Calculated properties

Q: What does BLYP give for a Cu atom occupying a Pt lattice site (Cu(Pt)) (4-fold site) in Y2Pt3ZnGa4 (C222) (1/9 substitution) (remark: doubtful: it includes the strain energy of another functional's geometry)?
A: The substitutional energy is 1.31 eV.